Ta (tantalum) (Im-3m), He at a vacancy trap site, exposed to He at a partial pressure of 1 bar, vacancy population equilibrated, in the absence of compound formation
functional: r2SCAN+rVV10 on rescaled r2SCAN geometries
remark: not checked against measurements
log10 of the solubility in He atoms per host atom (100 °C): -74.0
log10 of the solubility in He atoms per host atom (400 °C): -43.4
log10 of the solubility in He atoms per host atom (800 °C): -29.2

CoAl (Pm-3m), interstitial He, under 1 bar of He, if no compound forms
functional: r2SCAN+rVV10 on rescaled r2SCAN geometries
remark: not checked against measurements; run without spin, though r2SCAN would give the crystal moments
log10 of the solubility in He atoms per host atom (100 °C): -86.2
log10 of the solubility in He atoms per host atom (400 °C): -50.5
log10 of the solubility in He atoms per host atom (800 °C): -33.9

AuAl2 (Fm-3m), interstitial He, under 1 bar of He, if no compound forms
functional: r2SCAN
remark: not checked against measurements
log10 of the solubility in He atoms per host atom (100 °C): -21.9
log10 of the solubility in He atoms per host atom (400 °C): -15.1
log10 of the solubility in He atoms per host atom (800 °C): -11.9

Ru2Al3 (I4/mmm), interstitial He, under 1 bar of He, if no compound forms
functional: PBEsol on rescaled r2SCAN geometries
remark: not checked against measurements
log10 of the solubility in He atoms per host atom (100 °C): -62.3
log10 of the solubility in He atoms per host atom (400 °C): -37.5
log10 of the solubility in He atoms per host atom (800 °C): -26.0